First-principles data

## Mg₂Ag₂Sr₃P₄ (P-3m1, #164)
r²SCAN results
volume: 23 Å³/atom

## CuLaSb (P6₃mc, #186), on the lattice of LaPtSb
r²SCAN results
resistivity times mean free path, ρλ (along c): 15.02 10⁻¹⁶ Ω m²

## CsRbTe2 (Pmc21)
HSE06 results
computed band gap: 1.8 eV

## ordered Zn₂Si₀.₅Ge₀.₅O₄ (F-43m, #216)
r²SCAN+rVV10 results
mean electron effective mass: 0.29 m_e

## Ca4Ga2Al (R-3m)
HSE06 results
formation energy: -0.3 eV/atom

## ordered In₀.₅Al₀.₅Sb₀.₂₅As₀.₇₅ (P-4m2, #115), +1.5% uniaxial strain along [001], other dimensions held
SCAN0 results
computed smallest direct gap: 1.765 eV

## HfZr4Ag (P4/mmm)
WC results
computed band gap: 0.0 eV

## Al₅NP₄ (R3m, #160)
r²SCAN results
formation energy: -0.7 eV/atom

## Ru₂VSi (P4/mmm, #123)
r²SCAN results
density: 9.106 g/cm³
mean distance to the nearest neighbour: 2.529 Å
lattice constant a: 2.922 Å
lattice constant c: 6.006 Å
mean distance from the V site to its 12 nearest neighbours: 2.712 Å

## CuRhIn₄ (I422, #97)
MS-B86bl results
remark: doubtful: it includes the strain energy of another functional's geometry
formation energy: -0.2 eV/atom

## Pt4Ni (C2/m)
PET-OMat-S (machine-learned potential) results
volume: 15 Å³/atom

## ordered MgS₀.₂Te₀.₈ (Imm2, #44)
SCAN+rVV10 results
formation energy: -1.1 eV/atom

## IrBaSiO₆ (P312, #149), +2% uniaxial strain along [11-20], other dimensions held
SevenNet-l3i5 (machine-learned potential) results
lowest optical phonon at the zone centre (negative if imaginary): 80.25 cm⁻¹

## Zn₃Sr₂O₅ (Immm, #71)
PBEsol results
remark: without LO-TO splitting
highest zone-center phonon frequency: 601 cm-1

## Zn5SSe4 (R3m), -2.4% biaxial strain in the (11-20) plane
PBEsol results
remark: without LO-TO splitting
highest zone-center phonon frequency: 329 cm-1

## Ga₄BAs₅ (I-4, #82)
PET-MAD-S 1.6 (machine-learned potential) results
volume: 21 Å³/atom